Simulation summary

Ru5W2SiB2 (space group No. 127)
functional: DFT (r2SCAN)
absorption of a small sphere in water (400 to 700 nm): 8.4 μm²/μm³
absorption of a small sphere in water (700 to 1350 nm): 3.0 μm²/μm³